Ca₂Ni₃PtSn₄ [P-4m2, no. 115]; DFT-r2SCAN; Ca-3d N(EF) per eV per Ca atom: 0.34; Ni-3d N(EF) per eV per Ni atom: 0.53; Pt-5d N(EF) per eV per Pt atom: 0.37; Sn-5s N(EF) per eV per Sn atom: 0.037; Sn-5p N(EF) per eV per Sn atom: 0.41
AlLa₂Sn₂ [C2/m, no. 12]; DFT-r2SCAN; La-5d N(EF) per eV per La atom: 0.41; La-4f N(EF) per eV per La atom: 0.049; Al-3p N(EF) per eV per Al atom: 0.091; Sn-5s N(EF) per eV per Sn atom: 0.012; Sn-5p N(EF) per eV per Sn atom: 0.16
Mg₂O₁₃Sn₉ [C2/m, no. 12]; DFT-r2SCAN; Sn-5s N(EF) per eV per Sn atom: 0.025; Sn-5p N(EF) per eV per Sn atom: 0.072; O-2p N(EF) per eV per O atom: 0.012
Ba₄Pt [Pm-3m, no. 221]; DFT-r2SCAN; Ba-5d N(EF) per eV per Ba atom: 0.85; Pt-5d N(EF) per eV per Pt atom: 0.044
Sr3Cu2Al7 [R-3m]; DFT-r2SCAN; Sr-4d N(EF) per eV per Sr atom: 0.44; Cu-3d N(EF) per eV per Cu atom: 0.080; Al-3p N(EF) per eV per Al atom: 0.35
Y2Pd3AuSi4 [P-4m2]; DFT-r2SCAN; Y-4d N(EF) per eV per Y atom: 0.50; Pd-4d N(EF) per eV per Pd atom: 0.27; Au-5d N(EF) per eV per Au atom: 0.10; Si-3p N(EF) per eV per Si atom: 0.28
Au₄BiGe₃Sr₂ [P-4m2, no. 115]; DFT-r2SCAN; Sr-4d N(EF) per eV per Sr atom: 0.31; Au-5d N(EF) per eV per Au atom: 0.13; Ge-4s N(EF) per eV per Ge atom: 0.073; Ge-4p N(EF) per eV per Ge atom: 0.54; Bi-6s N(EF) per eV per Bi atom: 0.054; Bi-6p N(EF) per eV per Bi atom: 0.47
Co₃Ga₃Ni₂ [Pm, no. 6]; DFT-r2SCAN; Co-3d N(EF) per eV per Co atom: 0.61; Ni-3d N(EF) per eV per Ni atom: 0.49; Ga-4s N(EF) per eV per Ga atom: 0.035; Ga-4p N(EF) per eV per Ga atom: 0.19
Ac2RhCl [R-3m]; r²SCAN+rVV10; Ac-6d N(EF) per eV per Ac atom: 0.26; Ac-5f N(EF) per eV per Ac atom: 0.035; Rh-4d N(EF) per eV per Rh atom: 0.036; Cl-3p N(EF) per eV per Cl atom: 0.010
Fe₅RuTi₆ [Immm, no. 71]; DFT-r2SCAN; Ti-3d N(EF) per eV per Ti atom: 0.17; Fe-3d N(EF) per eV per Fe atom: 0.13; Ru-4d N(EF) per eV per Ru atom: 0.068
YPd5Sn2 [Immm]; DFT-r2SCAN; Y-4d N(EF) per eV per Y atom: 0.29; Pd-4d N(EF) per eV per Pd atom: 0.23; Sn-5s N(EF) per eV per Sn atom: 0.058; Sn-5p N(EF) per eV per Sn atom: 0.57
Pt2CuB [Cmcm]; DFT-r2SCAN; Pt-5d N(EF) per eV per Pt atom: 0.21; Cu-3d N(EF) per eV per Cu atom: 0.12; B-2p N(EF) per eV per B atom: 0.19